r2SCAN predicts that Ca1 P3 Pd3 Sr2 (No. 189) has an atomic volume of 21.4 A^3/atom.